First-principles data

GaAlP2 (space group I-42d) (carriers: holes) was studied in PBEsol, with the gap widened to HSE06's, where its ion-clamped dielectric constant (E_g increased to the HSE06 value) equals 8.2 and its static relative permittivity ε_r with the bandgap opened to match HSE06 equals 10.4.

AgAl3As2Se2 (space group #115) was studied in PBEsol, with the gap widened to HSE06's, where its ion-clamped dielectric constant (E_g increased to the HSE06 value) equals 6.9 and its static relative permittivity ε_r with the bandgap opened to match HSE06 equals 9.1.

chalcopyrite CuBTe2 (carriers: holes) was studied in PBEsol, with the gap widened to HSE06's, where its ion-clamped dielectric constant (E_g increased to the HSE06 value) equals 10.7 and its static relative permittivity ε_r with the bandgap opened to match HSE06 equals 10.9.

WMoSe2S2 (space group P-6m2) (carriers: holes) was studied in PBEsol, with the gap widened to HSE06's, where its ion-clamped dielectric constant (E_g increased to the HSE06 value) equals 12.6 and its static relative permittivity ε_r with the bandgap opened to match HSE06 equals 12.9.

Within PBEsol, with the gap widened to HSE06's, cubic BAs (space group F-43m) is found to have an ion-clamped dielectric constant (E_g increased to the HSE06 value) of 8.8 and a static relative permittivity ε_r with the bandgap opened to match HSE06 of 8.9.

boron nitride (space group #187) (carriers: holes) was studied in PBEsol, with the gap widened to HSE06's, where its ion-clamped dielectric constant (E_g increased to the HSE06 value) equals 3.5 and its static relative permittivity ε_r with the bandgap opened to match HSE06 equals 4.8.

ZnGe4Te5 (space group #156) (carriers: electrons) was studied in PBEsol, with the gap widened to HSE06's, where its ion-clamped dielectric constant (E_g increased to the HSE06 value) equals 22.5 and its static relative permittivity ε_r with the bandgap opened to match HSE06 equals 62.7.

Within PBEsol, with the gap widened to HSE06's, 2H-molybdenum(IV) sulfide (space group #194) (carriers: electrons) is found to have an ion-clamped dielectric constant (E_g increased to the HSE06 value) of 10.8 and a static relative permittivity ε_r with the bandgap opened to match HSE06 of 10.9.

MgZnGeO4 (space group #74) (carriers: electrons) was studied in PBEsol, with the gap widened to HSE06's, where its ion-clamped dielectric constant (E_g increased to the HSE06 value) equals 3.5 and its static relative permittivity ε_r with the bandgap opened to match HSE06 equals 10.9.

Within PBEsol, with the gap widened to HSE06's, WBSe3 (space group #164) (carriers: holes) is found to have an ion-clamped dielectric constant (E_g increased to the HSE06 value) of 10.2 and a static relative permittivity ε_r with the bandgap opened to match HSE06 of 10.5.

Within PBEsol, with the gap widened to HSE06's, Cd3BeTe4 (space group #121) (carriers: electrons) is found to have an ion-clamped dielectric constant (E_g increased to the HSE06 value) of 7.5 and a static relative permittivity ε_r with the bandgap opened to match HSE06 of 10.8.

Within PBEsol, with the gap widened to HSE06's, CdZnSeS (space group #160) is found to have an ion-clamped dielectric constant (E_g increased to the HSE06 value) of 6.1 and a static relative permittivity ε_r with the bandgap opened to match HSE06 of 10.1.

YInN2 (space group #166) (carriers: electrons) was studied in PBEsol, with the gap widened to HSE06's, where its ion-clamped dielectric constant (E_g increased to the HSE06 value) equals 7.5 and its static relative permittivity ε_r with the bandgap opened to match HSE06 equals 38.2.

Within PBEsol, with the gap widened to HSE06's, 3R-MoSe2 (space group R3m) (carriers: electrons) is found to have an ion-clamped dielectric constant (E_g increased to the HSE06 value) of 12.0 and a static relative permittivity ε_r with the bandgap opened to match HSE06 of 12.4.

CdI2-type zirconium(IV) selenide was studied in PBEsol, with the gap widened to HSE06's, where its ion-clamped dielectric constant (E_g increased to the HSE06 value) equals 12.8 and its static relative permittivity ε_r with the bandgap opened to match HSE06 equals 79.3.

Within PBEsol, with the gap widened to HSE06's, InGa2Al2Sb5 (space group #5) (carriers: holes) is found to have an ion-clamped dielectric constant (E_g increased to the HSE06 value) of 12.2 and a static relative permittivity ε_r with the bandgap opened to match HSE06 of 13.7.

LuBiO3 (space group #148) (carriers: electrons) was studied in PBEsol, with the gap widened to HSE06's, where its ion-clamped dielectric constant (E_g increased to the HSE06 value) equals 4.7 and its static relative permittivity ε_r with the bandgap opened to match HSE06 equals 23.8.

Within PBEsol, with the gap widened to HSE06's, delafossite AgScO2 (space group R-3m) (carriers: electrons) is found to have an ion-clamped dielectric constant (E_g increased to the HSE06 value) of 5.1 and a static relative permittivity ε_r with the bandgap opened to match HSE06 of 12.9.

Within PBEsol, with the gap widened to HSE06's, LiAl3GeSb2 (space group #44) (carriers: holes) is found to have an ion-clamped dielectric constant (E_g increased to the HSE06 value) of 11.9 and a static relative permittivity ε_r with the bandgap opened to match HSE06 of 14.0.

Within PBEsol, with the gap widened to HSE06's, Zn5OS4 (space group #82) (carriers: holes) is found to have an ion-clamped dielectric constant (E_g increased to the HSE06 value) of 5.2 and a static relative permittivity ε_r with the bandgap opened to match HSE06 of 8.9.

zinc blende cadmium(II) selenide (carriers: holes) was studied in PBEsol, with the gap widened to HSE06's, where its ion-clamped dielectric constant (E_g increased to the HSE06 value) equals 6.4 and its static relative permittivity ε_r with the bandgap opened to match HSE06 equals 10.2.

Within PBEsol, with the gap widened to HSE06's, indium(II) selenide (space group #160) is found to have an ion-clamped dielectric constant (E_g increased to the HSE06 value) of 7.5 and a static relative permittivity ε_r with the bandgap opened to match HSE06 of 9.9.

AgAlSeS (space group #9) was studied in PBEsol, with the gap widened to HSE06's, where its ion-clamped dielectric constant (E_g increased to the HSE06 value) equals 5.5 and its static relative permittivity ε_r with the bandgap opened to match HSE06 equals 8.1.

Within PBEsol, with the gap widened to HSE06's, LiAlSi2C3 (space group #36) (carriers: holes) is found to have an ion-clamped dielectric constant (E_g increased to the HSE06 value) of 6.8 and a static relative permittivity ε_r with the bandgap opened to match HSE06 of 12.1.

Within PBEsol, with the gap widened to HSE06's, LiNbCoGa (space group #216) (carriers: electrons) is found to have an ion-clamped dielectric constant (E_g increased to the HSE06 value) of 22.2 and a static relative permittivity ε_r with the bandgap opened to match HSE06 of 39.3.

hexagonal La2O3 (space group P-3m1) (carriers: electrons) was studied in PBEsol, with the gap widened to HSE06's, where its ion-clamped dielectric constant (E_g increased to the HSE06 value) equals 4.2 and its static relative permittivity ε_r with the bandgap opened to match HSE06 equals 28.4.

pyrite-type SnO2 (space group Pa-3) was studied in PBEsol, with the gap widened to HSE06's, where its ion-clamped dielectric constant (E_g increased to the HSE06 value) equals 4.7 and its static relative permittivity ε_r with the bandgap opened to match HSE06 equals 24.8.

2H-SnS2 (space group P-3m1) (carriers: electrons) was studied in PBEsol, with the gap widened to HSE06's, where its ion-clamped dielectric constant (E_g increased to the HSE06 value) equals 7.1 and its static relative permittivity ε_r with the bandgap opened to match HSE06 equals 13.7.

α-GeTe (space group R3m) (carriers: holes) was studied in PBEsol, with the gap widened to HSE06's, where its ion-clamped dielectric constant (E_g increased to the HSE06 value) equals 30.6 and its static relative permittivity ε_r with the bandgap opened to match HSE06 equals 62.8.

GeBr2Cl2 (space group #216) (carriers: electrons) was studied in PBEsol, with the gap widened to HSE06's, where its ion-clamped dielectric constant (E_g increased to the HSE06 value) equals 2.7 and its static relative permittivity ε_r with the bandgap opened to match HSE06 equals 3.2.

rock salt barium monoxide (carriers: electrons) was studied in PBEsol, with the gap widened to HSE06's, where its ion-clamped dielectric constant (E_g increased to the HSE06 value) equals 3.7 and its static relative permittivity ε_r with the bandgap opened to match HSE06 equals 158.8.

calcium metagermanate perovskite (space group #62) (carriers: electrons) was studied in PBEsol, with the gap widened to HSE06's, where its ion-clamped dielectric constant (E_g increased to the HSE06 value) equals 4.1 and its static relative permittivity ε_r with the bandgap opened to match HSE06 equals 21.6.